Computed values

Calculations on orthorhombic Cu₂TiS₃ (Cmc2₁) with r2SCAN shifted to the HSE06 gap yield a computed absorption onset relative to the band gap of 0.16 eV, a threshold energy for direct absorption of 10 per micrometer of 2.02 eV, an α at 589 nm (direct transitions only) of 21 per μm and a theoretical maximum power conversion efficiency of a 0.5 μm thick solar cell from direct absorption of 25.4 %.